Computed values

[r2SCAN+rVV10] β-BiI (C2/m, monoclinic): static dielectric constant = 16.9
[G0W0@r2SCAN (with r2SCAN's spin-orbit coupling added)] SrAuSF (Cmme, orthorhombic): calculated direct QP gap (G₀W₀+SOC) = 2.13 eV, lowest direct bandgap relative to the fundamental bandgap (one-shot GW with spin-orbit interaction) = 0.08 eV
[DFT (PBEsol)] Ti7InH2 (P-6m2, hexagonal): mean atomic volume = 14.0 Å³ per atom
[r2SCAN's bands with HSE06's correction to the gap (without spin-orbit coupling)] Li2ThN2 (P-3m1, trigonal), temperature: 300, carriers: holes, doping: 19: calculated band gap of the band structure used = 3.27 eV
[r2SCAN meta-GGA] CsNaBe2Cl6 (P1, triclinic): ε_elec from r2SCAN = 2.53
[anisotropic Eliashberg theory in PBEsol] InBi (P4/nmm, tetragonal): Tc (aniso. Eliashberg) = 0.1 K
[r2SCAN meta-GGA] NaTe2O6 (P1): ε_inf = 3.52, wavenumber of the softest optical phonon = 49 cm^-1, highest optical phonon frequency for q → 0 including the nonanalytic term = 778 cm^-1, vibrational frequency of sodium moving in phase with its own copies = 165 cm^-1
[a calculation of effective masses (r2SCAN on HSE06's structure, without spin-orbit coupling)] Zn2AsN3 (Cmc21, orthorhombic): hole effective mass in the lightest direction = 0.75 m_e, effective hole mass mh* along the direction of largest mass = 1.68 m_e, separation ΔE between the top valence band and the next lower band at the hole band edge = 0.53 eV, minimum vertical separation between the two lowest conduction bands near the CBM (r2SCAN) = 2.26 eV, smallest energy separation to the next band among states near the valence band maximum = 0.26 eV
[r2SCAN meta-GGA] La2MnCrO6 (C2/m, monoclinic): theoretical density = 6.69 g/cc, energy above the convex hull of competing phases = 25 meV/atom, atomisation energy per atom = 6.24 eV per atom
[r2SCAN meta-GGA] BaRh2P2 (I4/mmm, tetragonal): bandwidth of hyperbolic dispersion = 0.00 eV, chroma = 2, color coordinate L* = 66, CIELAB red–green component = 2, CIE b* = 1, lowest principal plasma energy = 3.66 eV
[r2SCAN meta-GGA] ScNbAs2 (P63/mmc): enthalpy of formation = -1.10 eV per atom
[r2SCAN meta-GGA] LuIr2BeSi (I4mm, tetragonal): enthalpy of formation = -0.95 eV per atom
[r2SCAN+rVV10] Ag2PbHgCl6 (R-3, rhombohedral), spin polarisation off: calculated Eg^dir = 2.39 eV
[HSE06 hybrid DFT] Li2CaTeI2 (R3m): calculated energy gap = 3.64 eV
[a calculation of effective masses (r2SCAN on HSE06's structure, without spin-orbit coupling)] CaTeO3 (Pnma): effective electron mass mn* in the direction of lowest mass = 0.88 m_e, m*e along the heaviest axis = 4.60 m_e, DOS effective mass of electrons mde = 5.33 m_e, energy of the next band above the CBM at the same k-point, relative to the CBM = 0.26 eV, closest approach in energy of the next band to the lowest conduction band in the vicinity of the CBM = 0.00 eV, energy separation between the CBM and the opposite-spin conduction band edge = 0.00 eV
[r2SCAN meta-GGA] Fe2PdCu (I4/mmm, tetragonal): theoretical density = 9.13 g/cc, energy above the convex hull of competing phases = 93 meV/atom, atomisation energy per atom = 4.32 eV per atom, electronic density of states at the Fermi level N(EF) = 0.62 per eV per atom